DFT results

Formula, Case, Method, Remark, Result
a-SiO2, "one Ar atom, at the bottleneck of one simulation cell, within a ring of 7 Si and 7 O, centered 2.08 Å from the nearest atom of the unperturbed glass, shortest contact Ar···O 2.70 Å", r2SCAN on r2SCAN+rVV10 geometries, not checked against measurements; a learned potential made the glass, "permeation activation energy E_P (maximum along the most favorable pathway through the glass, measured from the free gas) 1.21 eV; diffusion barrier (highest point on the lowest-barrier path through the glass, relative to the lowest-energy site) 1.26 eV"
organosilicate glass (SiCOH) with CH3/Si = 2/3 (Si27C18O45H54 model), "one CO2 molecule, single-cell bottleneck, center-to-nearest-atom distance 2.02 Å in the pristine glass, closest approach 2.14 Å between O and H", r2SCAN on r2SCAN+rVV10 geometries, not checked against measurements; the glass is a bond-switching model, "permeation activation energy E_P (maximum along the most favorable pathway through the glass, measured from the free gas) 0.57 eV; diffusion barrier (highest point on the lowest-barrier path through the glass, relative to the lowest-energy site) 0.62 eV"
low-k organosilicate glass (SiCOH) with a 1:3 CH3:Si ratio (Si30C10O55H30 supercell), "one H2 molecule, bottleneck of one cell, d(center–nearest atom) = 2.11 Å in the unperturbed host, guest–host d_min = 2.25 Å for H···H", r2SCAN+rVV10, "not checked against measurements; the glass is a bond-switching model; the top is approximate, as no saddle converged", "permeation activation energy E_P (maximum along the most favorable pathway through the glass, measured from the free gas) 0.15 eV; diffusion barrier (highest point on the lowest-barrier path through the glass, relative to the lowest-energy site) 0.26 eV; zero-point energy correction to the permeation barrier 0.08 eV"
a-SiCN:H with 21 at.% H (modeled as Si46N32C26H28), "one NH3 molecule, at the diffusion bottleneck of one model cell, within a ring of 9 silicon, 4 carbon and 5 nitrogen atoms, centred 1.39 Å from the nearest atom of the undistorted glass, with a closest contact of 1.69 Å between H and H", r2SCAN+rVV10, "not checked against measurements; the glass is a bond-switching model; for the intact gas, which may also react with the glass", "permeation activation energy E_P (maximum along the most favorable pathway through the glass, measured from the free gas) 1.86 eV; diffusion barrier (highest point on the lowest-barrier path through the glass, relative to the lowest-energy site) 2.45 eV; zero-point energy correction to the permeation barrier 0.15 eV"
Si32P4O74 model of phosphosilicate glass with one phosphorus atom per eight silicon atoms, "one triplet O2 molecule, at the bottleneck of a single glass model, ring made of 6 Si, 1 P and 7 O, centered 1.99 Å from the nearest atom of the undeformed glass, closest gas–glass pair O–O at 2.48 Å", r2SCAN on r2SCAN+rVV10 geometries, not checked against measurements; the glass is a bond-switching model; the search can miss sites where the gas takes an electron or reacts, "permeation activation energy E_P (maximum along the most favorable pathway through the glass, measured from the free gas) 1.03 eV; diffusion barrier (highest point on the lowest-barrier path through the glass, relative to the lowest-energy site) 1.13 eV"
amorphous silicon oxycarbide with 9% C and no H (modelled as Si42C10O64), one Xe atom, r2SCAN on r2SCAN+rVV10 geometries, "not checked against measurements; the glass is a bond-switching model; in some cells the top is approximate, as no saddle converged", "median of E_TS − E_gas for permeation over 5 cells (TS: highest point of the easiest path through the glass, gas: free-gas reference state) 2.42 eV; energy barrier for diffusion along the easiest path through the glass (highest point minus lowest-energy site, median of 5 supercells) 2.49 eV"
hybrid organosilica glass (SiCOH) with CH2 substituted for one in four bridging oxygens (simulation cell Si32C16O48H32), "one CH4 molecule, at the diffusion bottleneck of one model cell, within a ring of 11 silicon, 5 carbon and 6 oxygen atoms, centred 1.43 Å from the nearest atom of the undistorted glass, with a closest contact of 1.79 Å between H and H", r2SCAN+rVV10, not checked against measurements; the glass is a bond-switching model, "permeation activation energy E_P (maximum along the most favorable pathway through the glass, measured from the free gas) 1.28 eV; diffusion barrier (highest point on the lowest-barrier path through the glass, relative to the lowest-energy site) 1.59 eV; zero-point energy correction to the permeation barrier 0.11 eV"
Si22C22O33H66 supercell representing low-k OSG (SiCOH) with one terminal methyl per Si, "one triplet O2 molecule, single-cell bottleneck, center-to-nearest-atom distance 1.19 Å in the pristine glass, closest approach 2.53 Å between O and H", PBE0-D3(BJ) on r2SCAN+rVV10 geometries, "not checked against measurements; the glass is a bond-switching model; the search can miss sites where the gas takes an electron or reacts; what the saddle joins is unconfirmed; one of the path's saddles is unconfirmed, so the barrier may be too low; the top is approximate, as no saddle converged", "permeation activation energy E_P (maximum along the most favorable pathway through the glass, measured from the free gas) 0.17 eV; diffusion barrier (highest point on the lowest-barrier path through the glass, relative to the lowest-energy site) 0.32 eV"
"borophosphosilicate glass (Si28B6P4O75, B:P:Si = 3:2:14)", "one H2O molecule, one cell's bottleneck, 6 Si/3 B/1 P/10 O ring, center 1.98 Å from nearest pristine-glass atom, min. contact 1.77 Å (H–O)", PBE0-D3(BJ) on r2SCAN+rVV10 geometries, not checked against measurements; the glass is a bond-switching model, "permeation activation energy E_P (maximum along the most favorable pathway through the glass, measured from the free gas) 0.22 eV; diffusion barrier (highest point on the lowest-barrier path through the glass, relative to the lowest-energy site) 0.92 eV"
a-SiO2 with OH:Si = 1:6 (Si36O75H6 cell), "one NH3 molecule, at the bottleneck of one simulation cell, within a ring of 9 Si and 9 O, centered 1.73 Å from the nearest atom of the unperturbed glass, shortest contact H···O 1.88 Å", r2SCAN on r2SCAN+rVV10 geometries, not checked against measurements; the glass is a bond-switching model, "permeation activation energy E_P (maximum along the most favorable pathway through the glass, measured from the free gas) 0.47 eV; diffusion barrier (highest point on the lowest-barrier path through the glass, relative to the lowest-energy site) 1.03 eV"
fluorosilicate glass (SiOF) with 7% F (modelled as Si36F8O68), "one He atom, at one cell's bottleneck, in a ring of 12 Si and 12 O atoms, centred 2.53 Å from the nearest atom of the undisturbed glass, closest contact He to O 2.60 Å", r2SCAN+rVV10, not checked against measurements; the glass is a bond-switching model, "permeation activation energy E_P (maximum along the most favorable pathway through the glass, measured from the free gas) 0.03 eV; diffusion barrier (highest point on the lowest-barrier path through the glass, relative to the lowest-energy site) 0.07 eV; zero-point energy correction to the permeation barrier 0.02 eV"